DFT results

We ran r2SCAN meta-GGA on monoclinic GaSbO4 [P21/c, monoclinic] and found that its formation energy is -1.8 eV/atom.
We ran HSE06 hybrid DFT on orthorhombic BaCuScSe3 (barium copper scandium selenide) [Cmcm, orthorhombic] and found that its calculated band gap is 1.5 eV.